formula	case	method	remark	result
interstitial O near the interface of amorphous Hf0.5Zr0.5O2 on amorphous SiO2	4.0 Å into the amorphous Hf0.5Zr0.5O2 from interface 1, bonded to 3 Hf + 1 O at charge +2, bonded to 1 Hf + 1 Si at charge -2	HSE06	one site in one model; the defect moves or rebonds away from this site; this method missed its lab check	isotropic O-17 hyperfine coupling constant of the atom with the largest spin density, charge state +1 -51.6 MHz
interstitial O near the interface of amorphous ZrO2 on amorphous Al2O3	1.5 Å into the amorphous Al2O3 from interface 1, bonded to 1 Al + 3 Zr at charge +2, bonded to 3 Al + 1 Zr at charge -2	HSE06	one site in one model; the defect moves or rebonds away from this site; its depth differs with its charge; this method missed its lab check	isotropic O-17 hyperfine coupling constant of the atom with the largest spin density, charge state +1 -59.8 MHz
interstitial-type O defect near the boundary of non-crystalline HfO₂ on non-crystalline InGaZnO₄	1.6 Å into the amorphous InGaZnO4 from interface 1, bonded to 1 In + 1 O + 1 Zn at charge 0, bonded to 1 Hf + 1 In + 1 Zn at charge -2	HSE06	one site in one model; this method missed its lab check	isotropic O-17 hyperfine coupling constant of the atom with the largest spin density, charge state -1 -52.4 MHz
Zn substituting for Al near the a-Al₂O₃/a-InGaZnO₄ interface	5.0 Å into the amorphous Al2O3 from interface 1, at a site bonded to 5 O	HSE06	one site in one model; this method missed its lab check	isotropic O-17 hyperfine coupling constant of the atom with the largest spin density, charge state 0 -53.8 MHz
O dangling bond (backed by one Si) with added F near the interface of SiO2 on Si0.75Ge0.25(001) strained to Si	5.4 Å into the amorphous SiO2 from interface 1	HSE06	one site in one model; the passivant doesn't stay bonded at the defect; the defect moves or rebonds away from this site; this method missed its lab check	isotropic O-17 hyperfine coupling constant of the atom with the largest spin density, charge state -1 -42.4 MHz